With DFT-r2SCAN, we obtain for orthorhombic Ga2HfO5 [No. 58] a calculated Eg (direct) of 3.80 eV.
With r2SCAN+U, we obtain for orthorhombic CuZnO2 [No. 65] a calculated Eg (direct) of 0.71 eV.
With DFT-HSE06, we obtain for rhombohedral MgAl2TeSe3 [No. 160] a calculated Eg (direct) of 1.98 eV.
With r2SCAN+rVV10, we obtain for orthorhombic GeO [No. 63] (ISPIN = 1) a calculated Eg (direct) of 0.60 eV.
With DFT-HSE06, we obtain for orthorhombic InAl2As3 [No. 44] a calculated Eg (direct) of 1.89 eV.
With DFT-HSE06, we obtain for rhombohedral ScRhW3O12 [No. 148] a calculated Eg (direct) of 3.86 eV and a calculated SOC-corrected band gap of 3.77 eV.
With DFT-HSE06, we obtain for AuF4 [P21/c] a calculated Eg (direct) of 1.76 eV.
With DFT-HSE06, we obtain for tetragonal BeSiP2 [No. 122] a calculated Eg (direct) of 1.87 eV.
With DFT-HSE06, we obtain for Li2Pb2S3 [C2/m] a calculated Eg (direct) of 1.86 eV, a crystallographic density Dx of 5.36 g cm⁻³ and a formation energy ΔEcp relative to the most competing phases of 24 meV atom⁻¹.
With r2SCAN+rVV10, we obtain for orthorhombic HoMnPS [No. 62] (remark: 4f levels left out) a calculated Eg (direct) of 0.74 eV.
Calculations on rhombohedral BaSrVWO6 [No. 166] with DFT-HSE06 yield a calculated Eg (direct) of 1.28 eV, a crystallographic density Dx of 7.19 g cm⁻³ and a formation energy ΔEcp relative to the most competing phases of 5 meV atom⁻¹.
Calculations on Ba2MgIrO6 [Fm-3m] with DFT-HSE06 yield a calculated Eg (direct) of 1.76 eV.
Calculations on orthorhombic Be2SiON2 [No. 36] with DFT-HSE06 yield a calculated Eg (direct) of 7.68 eV.
Calculations on monoclinic PtGeF8 [No. 7] (ISPIN = 1) with r2SCAN+rVV10 yield a calculated Eg (direct) of 1.92 eV.
With DFT-HSE06, we obtain for CaAl2F8 [C2/m] a calculated Eg (direct) of 9.36 eV.
With DFT-HSE06, we obtain for pyrite-type MgTe2 [Pa-3] a calculated Eg (direct) of 1.89 eV.
Calculations on orthorhombic Li5Fe2N4 [No. 23] with DFT-r2SCAN yield a calculated Eg (direct) of 0.53 eV.
With r2SCANh, we obtain for rhombohedral Zn3TeO6 [No. 146] a calculated Eg (direct) of 3.12 eV, a crystallographic density Dx of 6.55 g cm⁻³ and a formation energy ΔEcp relative to the most competing phases of 30 meV atom⁻¹.
With DFT-HSE06, we obtain for SnGe3Te4 [R3m] a calculated Eg (direct) of 0.22 eV.
With DFT-HSE06, we obtain for orthorhombic ordered Mg0.5Cd0.5Se [No. 33] a calculated Eg (direct) of 2.64 eV.
With DFT-r2SCAN, we obtain for hexagonal TlVF3 [No. 194] a calculated Eg (direct) of 1.26 eV.
With r2SCAN+rVV10, we obtain for triclinic Sn2SbO6 [No. 2] a calculated Eg (direct) of 1.58 eV.
With DFT-HSE06, we obtain for ABW-type CsFeSiO4 a calculated Eg (direct) of 4.66 eV.
Calculations on TiMoF8 [P-3] with r2SCAN+U+rVV10 yield a calculated Eg (direct) of 2.18 eV.